Crystal; Symmetry; Method; Compression modulus [GPa]
V3Rh2; I4/mmm; r²SCAN; 211
Sc4GeS3; I4/mmm; r²SCAN; 98
EuBr3; Cmcm; r2SCAN+rVV10; 24
YAg6Si2; P4/mmm; r²SCAN; 103
Ca6HfO8; Fm-3m; r2SCAN+rVV10; 112
ErRuAsO; P4/nmm; r²SCAN; 120
K2Hf3Se6; C2/m; r²SCAN; 41
GdPdBi; F-43m; r²SCAN; 84
Sc2AsSe; I41/amd; r²SCAN; 89
SrRh3Zn2; P6/mmm; r²SCAN; 127
MnCoAl2; I4/mmm; GGA-PBEsol; 155
Ca2Zn3Ga5; P-4m2; r2SCAN+rVV10; 69
CePd2In; P63/mmc; r²SCAN; 90
Ca2PF; Pmmn; r²SCAN; 60
Nd2AlGe2As4; C2/m; r²SCAN; 40
ZnSnAsP; Cc; r2SCAN+rVV10; 70